Calculated properties

r²SCAN+U gives SrCuMn2O5 (space group #1) a formation energy per atom of -2.02 eV atom⁻¹.
As measured, Al2S3 (P61) has a formation enthalpy of -172.9 kcal/mol, or -1.5 eV/atom (298 K, combustion microbomb calorimetry). r²SCAN+rVV10 predicts that Al2S3 (space group #186) (nonmagnetic calculation) has a formation energy per atom of -1.24 eV atom⁻¹.
r²SCAN+rVV10 predicts that Co2Sc2Se5 (space group Cm) has a formation energy per atom of -1.20 eV atom⁻¹.
r²SCAN+rVV10 gives SnWO3 (space group P-1) a formation energy per atom of -1.80 eV atom⁻¹.